Calculated properties

Compound	Space group	System	Method	Calculated band gap [eV]	experimental value
rhombohedral SrGeTe2	#166	-	HSE06	2.0	-
rhombohedral MgZn4SeTe4	#160	under 4 GPa	HSE06	1.8	-
tetragonal MgNi2Al	#123	constrained to the MgPt2Al lattice	HISS	0.0	-
tetragonal Pd3Ga2	#139	-	PBEsol	0.0	-
rocksalt zinc oxide	#225	+1.5% isotropic strain within the (110) plane	AM05	0.8	unstrained ZnO (phase not stated): band gap = 3.2 eV (near room temperature)
CsBi2F7	Cmmm	+1.5% uniaxial strain along [001]	SOGGA	3.5	-
monoclinic GaAl3P3Sb	#8	-	optB88-vdW	0.2	-
cubic LiNbIrIn	#216	-	vdW-DF3-opt1	0.5	-
CaTa2O6	P4/mmm	-	HSE06	3.5	CaTa2O6 (phase not stated): band gap = 4.0 eV
cubic Fe2NiSn	#216	-	r2SCAN+rVV10	0.0	-
tetragonal Re3Si4	#139	under 8 GPa	PBEsol	0.0	-
orthorhombic Al3P2As	#21	-	MN12-L	1.7	-
orthorhombic B4P3N	#44	+2% isotropic strain within the (010) plane	GLLB-SC	0.9	-
rhombohedral In2TeSe	#160	-	evGW@r2SCAN	1.0	-
orthorhombic Al4P2AsSb	#25	under 1 GPa	PBE0-1/3	2.2	-
Be2Zn3S4Se	I-4m2	+3.6% shear strain between [100] and [001]	evGW0@r2SCAN	4.2	-
orthorhombic Ba5P4	#64	-	r2SCAN+rVV10	1.1	-
LaZrSbO6	P312	-	LDA	3.2	-
monoclinic CaMg3C6	#6	-	HSE06	2.0	-
trigonal Ta2V4C3N3	#156	constrained to the Ta2Nb4C3N3 lattice	HSE06	0.0	-
orthorhombic Rb4HCl3	#65	under 4 GPa	M11	9.5	-
rhombohedral Cs2RbMg3H9	#166	-	PBEsol+D3(BJ)	2.6	-
MgHgZn2Te4	I-4	-	PBEsol	0.9	-
tetragonal V2RuNiSn2	#122	constrained to the Ta2RuNiSn2 lattice	r2SCAN+rVV10	0.3	-